First-principles data

crystal  symmetry  system  method  remark  result
amorphous InGaZnO_x (In/Ga/Zn molar ratio 1/1/2)  -  O atom (bonded to 1 Ga and 3 Zn; 3.35 Å from the defect) at interstitial H (charge +1; as a hydroxyl; nearest metals Zn at 2.4 Å, Zn at 2.6 Å, Ga at 2.6 Å, In at 2.8 Å and Ga at 2.8 Å)  LAK on r²SCAN geometries  such values missed their lab check; a learned potential made the glass  ¹⁷O quadrupolar coupling constant C_Q -2.75 MHz
a-In-Sn-Zn-O (In:Sn:Zn = 4:1:1) containing an H_i defect  -  number of atoms: 150, sample index: 1  HISS + transition-state theory with r²SCAN prefactors  a learned potential made the glass; the activation energy is too high, to judge by measurements on In-Ga-Zn oxides  diffusion activation energy of the defect (charge state +1, 100–400 °C) 1.26 eV; log10 of the diffusion pre-exponential factor D0 in cm²/s, charge state +1, 100 to 400 °C -0.9
Ni(111) with 1.2 F per nm² on its terrace  -  etch step *Ni + *F → NiF(g) (the Ni is an adatom, and takes F from the terrace), 0.83 nm² cell  r²SCAN+rVV10  not checked against measurements; the open-shell product is less sure  overall reaction energy to the desorbed products 3.44 eV; energy to desorb the gaseous product 3.56 eV
cubic hafnium nitride (HfN)  No. 225  C diffusing interstitially, in its equilibrium configuration C kicks out a host N atom and occupies its site  PBEsol on rescaled r²SCAN geometries  not checked against measurements; reaching this path from the most stable site may cost more  classical energy barrier to three-dimensional migration (no ZPE) 2.39 eV; migration energy Em for three-dimensional diffusion including r2SCAN ZPE 2.37 eV
an N dangling bond (backed by two Si and one Ga) with Se in place of the N near the interface of Si3N4 on the polar faces of Al0.25Ga0.75N  -  1.4 Å into the amorphous Si3N4 from interface 1, the metal face, (0001), of Al0.25Ga0.75N against Si3N4  HISS  one site in one model; not checked against measurements  passivation reaction energy (negative if exothermic) exchanging atoms with trigonal Se and N2 molecules (Fermi level at mid-gap of Al0.25Ga0.75N) -0.44 eV
the second transition state in the aqueous cleavage of the Si-O bond of SiF-O at a corner of the prism Si6O9, on the edge between its two triangles, whose other corners bear H (a cluster model of SiO2) by HF  -  3 further explicit waters, etchant at 1 mol/L, associative path; at this point: Si-O forms  B3LYP-D4/C-PCM  -  length of the Si–O bond to the leaving group 1.667 Å; imaginary frequency magnitude 78 cm-1; Si-O distance (forming bond) 3.057 Å; angle of the bond being formed to the leaving-group bond 177 degrees
magnesium oxide (MgO)  -  B–Na complex (B_Mg–Na_Mg), charge -1, Cs symmetry, local vibrational mode: the 3rd highest of 3  HSE06 at r²SCAN's lattice  its lab check passed, but had no case like this; may lie within the host's longitudinal optical band  harmonic frequency 741 cm-1
free-standing (101) slab of polar orthorhombic (Pca21) ZrO2 with 8 cation layers  -  polar axis ∥ c, biaxial strain ε = -1.5%, 1 × (OH⁻ on the +P face, H⁺ on the −P face) added per 36 Å² surface cell  one-shot HSE06 on r²SCAN+rVV10 orbitals and geometries  not checked against measurements; the bare film is only metastable; sensitive to the arrangement of H  ionization energy shift with respect to the bare film (referenced to the bulk band edge, average of both faces) -0.37 eV
the reaction NH3* → NH2* + H* on Ir(111) precovered with 2.9 PF3 per nm²  -  1.03 nm² cell  optB88-vdW//rev-vdW-DF2  the same calculation in rev-vdW-DF2 missed its lab check on clean surfaces' barriers  activation energy from the adsorbed reactant 1.37 eV; reverse barrier referenced to the products adsorbed separately 0.94 eV; transition-state energy relative to that on the clean surface, both referenced to the gas phase -0.02 eV
gaseous MgCp(SiMe3)  -  name: (cyclopentadienyl)(trimethylsilyl)magnesium  PBE0-D3(BJ)//ωB97X-D3(BJ)  not checked against measurements  vertical ionization energy 7.77 eV; adiabatic ionisation potential (AIP) 7.08 eV
V_N–2F complex near the Al2O3/Al0.25Ga0.75N(0001) interface  -  1.5 Å from the Al2O3/Ga-face Al0.25Ga0.75N(0001) interface (interface 1), on the Al0.25Ga0.75N side  r2SCAN meta-GGA  one site in one model; a metastable level in HSE06; includes a wider rearrangement of the stack; the same calculation in HSE06 missed its lab check  E(+1/0) − EV, with EV of Al0.25Ga0.75N 2.81 eV; E(0/-1) − EV, with EV of Al0.25Ga0.75N 2.01 eV
Si(SiH3)2(OH)-H + H2O2 + HF reaction in water oxidizing the Si-H bond (silicon cluster model)  -  3 extra explicit water molecules, etchant 1 M with components pre-complexed, non-lowest alternative, multi-step oxidation  DLPNO-CCSD(T)/CBS//B3LYP-D4 plus ωB97M-V/SMD solvation  this method missed its lab check  free energy of activation ΔG_act (25 °C, max. rise from reactants or any prior minimum) 112.4 kJ mol⁻¹
Hf0.5Zr0.5O2 (polar orthorhombic Pca2₁) doped with Tm on 6.25% of the cation sublattice and charge-balanced by vacancies on 1.56% of O sites  -  cell and ions relaxed to zero stress, single Hf15Zr15Tm2O63 SQS cell  r²SCAN+rVV10  -  CN_eff(Tm) 6.4; mean interatomic distance from Tm to its bonded neighbors 2.238 Å; CN_eff(Hf) 6.7; mean interatomic distance from Hf to its bonded neighbors 2.131 Å; CN_eff(Zr) 6.6; mean interatomic distance from Zr to its bonded neighbors 2.142 Å
hydroxylated α-Al2O3(0001) surface with 15.3 bridging OH groups per nm²  -  band of the bend of OH bonded to two Al (mixed with the antisymmetric Mo-F stretch of F bonded to Mo; the 7th highest in wavenumber of 7 such; one mode per cell) at the reacting site before the step O-H* + (O)2MoF4* → (O)3MoF3* + HF (earlier: MoF6 binds at O-H and loses F as HF, then the grafted group loses F as HF to another O-H), 1.4 nm² supercell  rev-vdW-DF2  such values missed their lab check in r2SCAN+rVV10; less sure, as it couples to atoms that were held  harmonic vibrational frequency 599 cm-1
dissociation of adsorbed CH2C(O)CHCO into adsorbed CHC(O)CHCO and H on Rh(100)  -  -  RPBE//rev-vdW-DF2  not checked against measurements  ΔE of reaction with adsorbates at infinite separation 0.35 eV
the reaction CH3CH2I* → CH3CHI* + H* on Ru(0001) precovered with 9.8 CO per nm²  -  1.02 nm² cell  rev-vdW-DF2  not checked against measurements; an adsorbed state may be short-lived  ΔE of reaction with adsorbates at infinite separation 0.76 eV